With WC, we obtain for LaMgAg (I4/mmm) a DOS near EF (about ±0.2 eV) of 1.013 states/eV per atom.
With mBEEF, we obtain for VCo3Al2 (P4/mmm) a DOS near EF (about ±0.2 eV) of 0.568 states/eV per atom, a spin polarisation in the vicinity of the Fermi level of 69.24 % and a largest atomic spin magnetic moment of 1.056 Bohr magnetons.
Calculations on V₂CGe (R3m) with GGA-PBEsol yield a DOS near EF (about ±0.2 eV) of 0.660 states/eV per atom, a Fermi velocity averaged over the Fermi surface of 3.167 10⁵ m/s, a Hill-averaged shear modulus GH of 116.6 GPa, an E_VRH of 293.6 GPa, a Drude plasma energy ħω_p averaged over directions of 4.302 eV and a free-carrier plasma energy in the ab plane of 4.667 eV.
With SOGGA, we obtain for MgLa₂N₂ (I4/mmm) a DOS near EF (about ±0.2 eV) of 0.369 states/eV per atom.
Calculations on BaPtSn₂Si (I4mm) with PBEsol+U+SOC yield a DOS near EF (about ±0.2 eV) of 0.290 states/eV per atom.
With SCAN, we obtain for CoSiN₂ (P6₃/mmc) (with the lattice vectors of CoCN₂) a DOS near EF (about ±0.2 eV) of 0.539 states/eV per atom.
Calculations on MoPd₄ (I4/m) (+3% (001) biaxial strain) with GGA-PBEsol yield a DOS near EF (about ±0.2 eV) of 0.787 states/eV per atom, a strain-induced change in total energy of 18.63 meV/atom and a direction-averaged in-plane stress σip (positive for tension) of 6.380 GPa.
With r²SCAN, we obtain for CaNi3ZnAl (P2/m) a DOS near EF (about ±0.2 eV) of 0.537 states/eV per atom, a Drude plasma energy ħω_p averaged over directions of 4.554 eV and a product of resistivity and electron mean free path, averaged over directions of 11.90 10⁻¹⁶ Ω m².